transition-state theory on ωB97M(2)//PBE0-D3(BJ) run on gas-phase reaction AlEt3 → AlHEt2 + C2H4 (remark: not checked against measurements) finished: lg(k∞/s⁻¹) at T = 200 °C = -2.0, lg(k∞/s⁻¹) at T = 300 °C = 0.6, lg(k∞/s⁻¹) at T = 400 °C = 2.4
transition-state theory on ωB97M-V//PBE0-D3(BJ) run on gas-phase reaction SiF3(NHEt) → SiHF3 + HN=CHMe (remark: not checked against measurements) finished: lg(k∞/s⁻¹) at T = 200 °C = -20.9, lg(k∞/s⁻¹) at T = 300 °C = -15.0, lg(k∞/s⁻¹) at T = 400 °C = -10.8
transition-state theory on ωB97M(2)//PBE0-D3(BJ) run on gas-phase reaction TaCl4(NEtMe) → TaHCl4 + MeN=CHMe (remark: not checked against measurements; the saddle lies below the separated products) finished: lg(k∞/s⁻¹) at T = 200 °C = -5.0, lg(k∞/s⁻¹) at T = 300 °C = -1.8, lg(k∞/s⁻¹) at T = 400 °C = 0.4
transition-state theory on ωB97M-V//PBE0-D3(BJ) run on gas-phase reaction Ba(NEtMe)2 → BaH(NEtMe) + MeN=CHMe (remark: not checked against measurements; the saddle lies below the separated products) finished: lg(k∞/s⁻¹) at T = 200 °C = 2.7, lg(k∞/s⁻¹) at T = 300 °C = 5.5, lg(k∞/s⁻¹) at T = 400 °C = 6.8
transition-state theory on PBE0-D3(BJ) run on gas-phase reaction GaH2Me → GaH + CH4 (remark: not checked against measurements) finished: lg(k∞/s⁻¹) at T = 200 °C = -14.6, lg(k∞/s⁻¹) at T = 300 °C = -9.5, lg(k∞/s⁻¹) at T = 400 °C = -6.0
transition-state theory on CCSD(T)//PBE0-D3(BJ) run on gas-phase reaction SiH3(NMe2) → SiH4 + MeN=CH2 (remark: not checked against measurements) finished: lg(k∞/s⁻¹) at T = 200 °C = -23.6, lg(k∞/s⁻¹) at T = 300 °C = -17.2, lg(k∞/s⁻¹) at T = 400 °C = -12.6
transition-state theory on r2SCAN-D4//PBE0-D3(BJ) run on the gas-phase reaction Ge(OiPr)2 → Ge(OH)(OiPr) + propene (remark: not checked against measurements) finished: lg(k∞/s⁻¹) at T = 200 °C = -12.2, lg(k∞/s⁻¹) at T = 300 °C = -7.6, lg(k∞/s⁻¹) at T = 400 °C = -4.4
transition-state theory on r2SCAN-D4//PBE0-D3(BJ) run on gas-phase reaction WO2(NMe2)2 → WO2H(NMe2) + MeN=CH2 (remark: not checked against measurements) finished: lg(k∞/s⁻¹) at T = 200 °C = -9.7, lg(k∞/s⁻¹) at T = 300 °C = -5.7, lg(k∞/s⁻¹) at T = 400 °C = -2.9
transition-state theory on ωB97M(2)//PBE0-D3(BJ) run on gas-phase reaction CoHF → Co + HF (remark: not checked against measurements) finished: lg(k∞/s⁻¹) at T = 200 °C = -10.8, lg(k∞/s⁻¹) at T = 300 °C = -6.5, lg(k∞/s⁻¹) at T = 400 °C = -3.5
transition-state theory on CCSD(T)//PBE0-D3(BJ) run on gas-phase reaction B(OiPr)3 → B(OH)(OiPr)2 + propene (remark: not checked against measurements) finished: lg(k∞/s⁻¹) at T = 200 °C = -15.7, lg(k∞/s⁻¹) at T = 300 °C = -10.5, lg(k∞/s⁻¹) at T = 400 °C = -6.8
transition-state theory on ωB97M(2)//ωB97M-V run on gas-phase reaction SeHCl → Se + HCl (remark: not checked against measurements; the products need a change of spin) finished: lg(k∞/s⁻¹) at T = 200 °C = -8.6, lg(k∞/s⁻¹) at T = 300 °C = -4.8, lg(k∞/s⁻¹) at T = 400 °C = -2.1
transition-state theory on r2SCAN-D4//PBE0-D3(BJ) run on gas-phase reaction Hf(OMe)3(OEt) → Hf(OH)(OMe)3 + C2H4 (remark: not checked against measurements) finished: lg(k∞/s⁻¹) at T = 200 °C = -14.9, lg(k∞/s⁻¹) at T = 300 °C = -9.8, lg(k∞/s⁻¹) at T = 400 °C = -6.3
transition-state theory on CCSD(T)//PBE0-D3(BJ) run on gas-phase reaction TeHPh → Te + C6H6 (remark: not checked against measurements; the products need a change of spin) finished: lg(k∞/s⁻¹) at T = 200 °C = -2.2, lg(k∞/s⁻¹) at T = 300 °C = 0.5, lg(k∞/s⁻¹) at T = 400 °C = 2.3
transition-state theory on ωB97M(2)//PBE0-D3(BJ) run on gas-phase reaction Si(NMe2)3(StBu) → Si(NMe2)3(SH) + Me2C=CH2 (remark: not checked against measurements) finished: lg(k∞/s⁻¹) at T = 200 °C = -11.6, lg(k∞/s⁻¹) at T = 300 °C = -7.1, lg(k∞/s⁻¹) at T = 400 °C = -3.9
transition-state theory on ωB97M(2)//PBE0-D3(BJ) run on gas-phase reaction GeH3(OSiMe3) → GeH2 + SiMe3(OH) (remark: not checked against measurements) finished: lg(k∞/s⁻¹) at T = 200 °C = -14.6, lg(k∞/s⁻¹) at T = 300 °C = -9.7, lg(k∞/s⁻¹) at T = 400 °C = -6.3
transition-state theory on ωB97M-V run on gas-phase reaction TaHI4 → TaI3 + HI (remark: not checked against measurements; spin-contaminated; the products need a change of spin) finished: lg(k∞/s⁻¹) at T = 200 °C = -10.1, lg(k∞/s⁻¹) at T = 300 °C = -6.0, lg(k∞/s⁻¹) at T = 400 °C = -3.0
transition-state theory on r2SCAN-D4//PBE0-D3(BJ) run on gas-phase reaction SiH3(OPh) → SiH2 + phenol (remark: not checked against measurements; the saddle lies below the separated products) finished: lg(k∞/s⁻¹) at T = 200 °C = -20.8, lg(k∞/s⁻¹) at T = 300 °C = -14.8, lg(k∞/s⁻¹) at T = 400 °C = -10.5
transition-state theory on r2SCAN-D4//PBE0-D3(BJ) run on gas-phase reaction TaHCl4 → TaCl3 + HCl (remark: not checked against measurements; the saddle lies below the separated products; a ground state's spin is unsure; the program warned about an electronic state) finished: lg(k∞/s⁻¹) at T = 200 °C = -13.0, lg(k∞/s⁻¹) at T = 300 °C = -8.3, lg(k∞/s⁻¹) at T = 400 °C = -5.0
transition-state theory on ωB97M(2)//PBE0-D3(BJ) run on the gas-phase reaction SiMe3(NiPr2) → SiHMe3 + iPrN=CMe2 (remark: not checked against measurements) finished: lg(k∞/s⁻¹) at T = 200 °C = -23.3, lg(k∞/s⁻¹) at T = 300 °C = -17.0, lg(k∞/s⁻¹) at T = 400 °C = -12.5
transition-state theory on ωB97M-V//PBE0-D3(BJ) run on gas-phase reaction AlMe2(OEt) → AlMe2(OH) + C2H4 (remark: not checked against measurements) finished: lg(k∞/s⁻¹) at T = 200 °C = -16.4, lg(k∞/s⁻¹) at T = 300 °C = -11.1, lg(k∞/s⁻¹) at T = 400 °C = -7.4
transition-state theory on ωB97M-V//PBE0-D3(BJ) run on gas-phase reaction La(NiPr2)3 → LaH(NiPr2)2 + iPrN=CMe2 (remark: not checked against measurements; the saddle lies below the separated products) finished: lg(k∞/s⁻¹) at T = 200 °C = 0.7, lg(k∞/s⁻¹) at T = 300 °C = 4.3, lg(k∞/s⁻¹) at T = 400 °C = 6.0
transition-state theory on r2SCAN-D4//PBE0-D3(BJ) run on gas-phase reaction AlMe2(vinyl) → AlHMe2 + C2H2 (remark: not checked against measurements; the saddle lies below the separated products) finished: lg(k∞/s⁻¹) at T = 200 °C = -7.5, lg(k∞/s⁻¹) at T = 300 °C = -3.8, lg(k∞/s⁻¹) at T = 400 °C = -1.3
transition-state theory on PBE0-D3(BJ) run on gas-phase reaction Ti(NMe2)3(NEt2) → TiH(NMe2)3 + EtN=CHMe (remark: not checked against measurements) finished: lg(k∞/s⁻¹) at T = 200 °C = -8.4, lg(k∞/s⁻¹) at T = 300 °C = -4.6, lg(k∞/s⁻¹) at T = 400 °C = -2.0
transition-state theory on ωB97M(2)//PBE0-D3(BJ) run on gas-phase reaction In(tBu)3 → InH(tBu)2 + Me2C=CH2 (remark: not checked against measurements) finished: lg(k∞/s⁻¹) at T = 200 °C = -4.2, lg(k∞/s⁻¹) at T = 300 °C = -1.2, lg(k∞/s⁻¹) at T = 400 °C = 0.9